DFT results

At the PBEsol level, a (11-20)-oriented AuAlTe2 surface in P3m1 (4.4 Å film) shows a γ_surf of 0.08 J/m2.
According to r2SCAN+D3(BJ), a (001)-oriented SrSi2 surface in P4_132 (9.8 Å film) has a γ_surf of 1.10 J/m2.
At the PBE level, the (100) surface of HfTiGe2Si2 in C2 (4.4 Å film) (remark: doubtful: it includes the strain energy of another functional's geometry) shows a γ_surf of 1.30 J/m2.
At the PBEsol level, a (11-20)-oriented Li2TaNbO6 surface in R-3 (7.7 Å film) shows a γ_surf of 1.23 J/m2.
According to MACE-MPA-0 (machine-learned potential), the (010) surface of SiO2 in Cc (13.2 Å film) has a γ_surf of 1.69 J/m2. In experiments on SiO2 (amorphous), the mean surface energy is 0.259 J/m² (296 K, surface in air, HF solution calorimetry).
According to PET-MAD-S 1.6 (machine-learned potential), a (001)-oriented TiNbN2 surface in I4_1/amd (8.6 Å film) has a γ_surf of 1.02 J/m2.
According to PW91, a (110)-oriented InBi surface in F-43m (19.4 Å film) (remark: doubtful: it includes the strain energy of another functional's geometry) has a γ_surf of 0.30 J/m2.
According to r²SCAN, a (110)-oriented Mg3Zn2O5 surface in I4/mmm (4.3 Å film) (remark: doubtful: it includes the strain energy of another functional's geometry) has a γ_surf of 1.05 J/m2.
According to PBEsol, the (110) surface of Au2CuSn in P4mm (5.0 Å film) has a γ_surf of 0.71 J/m2.
At the MACE-MPA-0 (machine-learned potential) level, a (100)-oriented Fe2As surface in P4/nmm (7.1 Å film) shows a γ_surf of 1.20 J/m2.
At the LDA level, a (010)-oriented monoclinic ZrO2 surface in P2_1/c (10.5 Å film) (remark: doubtful: it includes the strain energy of another functional's geometry) shows a γ_surf of 2.63 J/m2. Experiment gives ZrO2 (monoclinic, P21/c) a mean surface energy of 2.9 J/m² (surface enthalpy, hydrated surface, averaged over facets, calorimetry on nanoparticles).
According to PBEsol, a (010)-oriented HfZrO4 surface in P2_1/m (7.1 Å film) has a γ_surf of 1.14 J/m2.
According to PBE, a (110)-oriented half-Heusler TaCoSb surface (10.5 Å film) has a γ_surf of 0.98 J/m2.
According to rigid-ion Morse (force field), the (0001) surface of CoTiO3 in R-3 (4.7 Å film) (remark: doubtful) has a γ_surf of 0.94 J/m2.
According to PBE, a (001)-oriented PtPdSe2S2 surface in P2_1/c (11.2 Å film) (remark: doubtful: it includes the strain energy of another functional's geometry) has a γ_surf of 0.63 J/m2.
According to PBE, a (010)-oriented NbW4 surface in Fmmm (9.0 Å film) (remark: doubtful: it includes the strain energy of another functional's geometry) has a γ_surf of 3.21 J/m2.
At the revPBE level, a (11-20)-oriented InAlPAs surface in R3m (8.2 Å film) (remark: doubtful: it includes the strain energy of another functional's geometry) shows a γ_surf of 0.44 J/m2.
According to PBEsol, the (110) surface of Fe2CoNi2 in I4/mmm (3.5 Å film) has a γ_surf of 2.74 J/m2.
At the PET-OMat-S (machine-learned potential) level, the (11-20) surface of HfTiCo2Sb2 in R3m (8.4 Å film) shows a γ_surf of 1.70 J/m2.
At the PBEsol level, a (001)-oriented Au4Ag surface in C2/m (18.4 Å film) shows a γ_surf of 1.18 J/m2.
At the PBEsol+D3(BJ) level, a (11-20)-oriented ZnSiCS surface in R3m (8.2 Å film) (remark: doubtful: it includes the strain energy of another functional's geometry) shows a γ_surf of 1.48 J/m2.
According to PET-OMat-S (machine-learned potential), a (110)-oriented CsCl-type AuMg surface (13.8 Å film) has a γ_surf of 0.80 J/m2.
According to PET-OMAD-S (machine-learned potential), the (010) surface of NbPt2 in Immm (7.9 Å film) has a γ_surf of 2.83 J/m2.
At the PBEsol level, a (100)-oriented TiWTe8 surface in P422 (19.3 Å film) shows a γ_surf of 0.23 J/m2.